Calculated properties

Pca2_1 HfO$_2$ (101) slab in vacuum (8 cation layers), polar direction c, 36 Å² surface cell with 2 F⁻ attached to the positive face and 2 O exchanged for F on the negative face by one-shot HSE06 on r2SCAN+rVV10 orbitals and geometries (remark: not checked against measurements; it may have no barrier to the lower form; only metastable; the k-mesh can miss a band edge) → χ (bulk CBM, P⁺ surface) 2.50 eV, bulk-based EA of the negatively polarized surface 1.98 eV
Pca2_1 ZrO$_2$ (101) slab in vacuum (8 cation layers), P ∥ c, 3 × (O → NH) per face, 37 Å² cell by HSE06 on r2SCAN+rVV10 geometries (remark: not checked against measurements; it may have no barrier to the lower form; sensitive to the arrangement of H; only metastable; the k-mesh can miss a band edge) → χ (bulk CBM, P⁺ surface) 0.21 eV, bulk-based EA of the negatively polarized surface 1.89 eV